Computed values

TASK gives ordered Cs0.75Rb0.25AsH [P1] an orientationally averaged effective hole mass (harmonic average) of 0.856 m_0.

r2SCAN+D3(BJ)-ATM predicts that SiBiTe3 [R-3] has an orientationally averaged effective hole mass (harmonic average) of 0.717 m_0.

PBEsol predicts that Sr4ZnCuO6 [C2/m] (remark: doubtful) has an orientationally averaged effective hole mass (harmonic average) of 1.995 m_0.

r2SCAN gives BeZn2CdSeTe3 [Pm] an orientationally averaged effective hole mass (harmonic average) of 0.282 m_0, a maximum zone-centre phonon frequency ω_max of the modelled cell of 458.2 cm^-1 and a BeZn3SeTe3–BeCd3SeTe3 mixing energy (Amm2 endmembers as reference) of 15.56 meV atom⁻¹.

r2SCAN+D3(BJ) predicts that TlSiS3 [P-31m] has an orientationally averaged effective hole mass (harmonic average) of 1.248 m_0.

r2SCAN gives InBAl3N5 [R3m] an orientationally averaged effective hole mass (harmonic average) of 0.726 m_0.

rMGGAC gives Li2BeSnS4 [I-4] an orientationally averaged effective hole mass (harmonic average) of 0.736 m_0.

LDA gives HgZn3Te4 [P3m1] an orientationally averaged effective hole mass (harmonic average) of 0.163 m_0.